Computed values

TiTeH2 [R-3m] was studied in DFT-HSE06, where its calculated VBM–CBM gap equals 0.00 eV.
TiRu3C [Pm-3m, no. 221] (in the ZrRu3C lattice) was studied in SOGGA, where its calculated VBM–CBM gap equals 0.00 eV.
Cd2RuZn3 [R-3m, no. 166] was studied in r2SCAN+D3(BJ), where its calculated VBM–CBM gap equals 0.00 eV.
Within DFT-HSE06, RbZnAs [P-6m2, no. 187] is found to have a calculated VBM–CBM gap of 1.00 eV.
Within DFT-PBEsol, Ta10VMo [I4/mmm, no. 139] is found to have a calculated VBM–CBM gap of 0.00 eV.
wurtzite SiC (uniaxial [1-100] strain of +2.4%) was studied in GW (G0W0 from HSE06), where its calculated VBM–CBM gap equals 3.50 eV. Experiment gives unstrained SiC (2H, P63mc) a band gap of 3.33 eV.
SbS2 [C2/m, no. 12] was studied in DD-r2SCANH, where its calculated VBM–CBM gap equals 1.32 eV.
Li2CdIn [F-43m, no. 216] was studied in AM05, where its calculated VBM–CBM gap equals 0.00 eV.
Within rVV10, LaPtI [P-3m1, no. 164] (+1.5% equibiaxial strain in (0001)) is found to have a calculated VBM–CBM gap of 0.98 eV.
K3AgAu2Cl6 [C2/m, no. 12] was studied in DFT-HSE06, where its calculated VBM–CBM gap equals 4.99 eV.
Within M05-2X, AlInS2Se [Cc, no. 9] is found to have a calculated VBM–CBM gap of 5.36 eV.
Within WC, Hf2CuC [P63/mmc] is found to have a calculated VBM–CBM gap of 0.00 eV.
Within DD-r2SCANH, ScInS3 [P21/m, no. 11] is found to have a calculated VBM–CBM gap of 3.07 eV.
Within DFT-HSE06, Mg2NiAl3 [P63/mmc] is found to have a calculated VBM–CBM gap of 0.00 eV.
TiNi2P2 [I4/mmm, no. 139] (in the ScNi2P2 lattice) was studied in DFT-PBEsol, where its calculated VBM–CBM gap equals 0.00 eV.
SrHfF6 [Fm-3m, no. 225] (starting from the Fm-3m structure) was studied in DFT-HSE06, where its calculated VBM–CBM gap equals 9.28 eV.
ordered TaSi0.75Ge0.25 [C2/m, no. 12] was studied in DFT-HSE06, where its calculated VBM–CBM gap equals 0.00 eV.
ScCdAg2 [P4mm, no. 99] was studied in DFT-PBEsol, where its calculated VBM–CBM gap equals 0.00 eV.
Within rVV10, GeNb3C3Sn [Pmm2] (+1.5% biaxial strain in the (001) plane, other dimensions held) is found to have a calculated VBM–CBM gap of 0.00 eV.
Within DFT-HSE06, ordered InAs0.25Sb0.75 [Pmm2, no. 25] (-1% equibiaxial strain in (001)) is found to have a calculated VBM–CBM gap of 0.22 eV.
Within DFT-HSE06, Zn2CdS2Se [Cmc21, no. 36] is found to have a calculated VBM–CBM gap of 2.54 eV.
Within PBE0, In2BP3 [I-4m2] is found to have a calculated VBM–CBM gap of 1.76 eV.
Zn2HgAsI3 [Pm, no. 6] was studied in DFT-PBEsol, where its calculated VBM–CBM gap equals 0.70 eV.
Na2TaNbO6 [Imm2, no. 44] was studied in MS0, where its calculated VBM–CBM gap equals 2.61 eV.
ZnGa2SnN4 [Pmm2, no. 25] was studied in PBE0, where its calculated VBM–CBM gap equals 1.79 eV.
RhPtAl2 [I4/mmm, no. 139] was studied in DFT-HSE06, where its calculated VBM–CBM gap equals 0.00 eV.
Within DFT-HSE06, FeNi4Ge3 [P4/mmm, no. 123] is found to have a calculated VBM–CBM gap of 0.00 eV.
Within DFT-HSE06, BaNiSnGe2 [I4mm] is found to have a calculated VBM–CBM gap of 0.00 eV.
Within HSE12, ZnScGaSe3Te [P1] is found to have a calculated VBM–CBM gap of 2.79 eV.
LiRbK2OI2 [I4mm, no. 107] was studied in rSCAN, where its calculated VBM–CBM gap equals 2.25 eV.
ScAl4P5 [I-4] was studied in DFT-PBEsol, where its calculated VBM–CBM gap equals 1.69 eV.
Ga3BSb4 [R3m, no. 160] was studied in AM05, where its calculated VBM–CBM gap equals 0.00 eV.